crystal  symmetry  case  method  remark  substitution energy [eV]
MnTiVSe4  P1  Mg substituting for Ti, 1 in 4  DFT-r2SCAN  -  1.1
Cu2Al3  P-3m1  Sn substituting for Cu, 1 in 12  vdW-DF-C09  doubtful: it includes the strain energy of another functional's geometry  2.3
Ag₄InBi  No. 216  Sn_{In} defect, 1 in 4  vdW-DF-cx  doubtful: it includes the strain energy of another functional's geometry  -0.2
Al₇P₅As₂  No. 160  Ge_{As} defect (site 1 of 2), 1 in 8  DFT-PBEsol  -  1.7
CuAlTe₂  No. 122  Re_{Al} defect, 1 in 8  revTPSS  doubtful: it includes the strain energy of another functional's geometry  4.2
Ti₅Si₃  No. 193  Lu_{Ti} defect (8-fold site), 1 in 20  DFT-HSE06  -  2.0
Nb3Ir4Zn  P4/mmm  Ru substituting for Ir (next to 4 Ir and 8 Nb), 1 in 16  r2SCAN+rVV10  -  0.9
LaNi₆Cu₆  No. 12  Au_{Ni} defect (12-fold site), 1 in 12  DFT (LDA)  doubtful: it includes the strain energy of another functional's geometry  -0.2
V₅Mo  No. 164  Nb_{V} defect (site 1 of 3), 1 in 30  r2SCAN+SOC  doubtful: it includes the strain energy of another functional's geometry  0.3
Ca₂Pd₃Zn  No. 166  Sr_{Ca} defect, 1 in 8  DFT-HSE06  -  0.3
Y₂ScAs₂  No. 127  Sb_{As} defect, 1 in 12  SevenNet-0 (machine-learned potential)  -  0.7
Au4Cu4Ge  I4/mmm  In substituting for Au, 1 in 12  PET-OMAD-S (machine-learned potential)  -  0.0
L12 TaRh₃  -  Cd_{Ta} defect, 1 in 8  r2SCAN+SOC  doubtful  2.5
Nb4VC5  C2/m  S substituting for C (next to 4 Nb and 2 V), 1 in 15  DFT-HSE06  -  0.0
InRhF6  R-3  Mn substituting for Rh, 1 in 4  BEEF-vdW  -  -3.5
SrLu₂O₄  No. 63  Ca_{Sr} defect, 1 in 4  DFT-HSE06  -  -0.2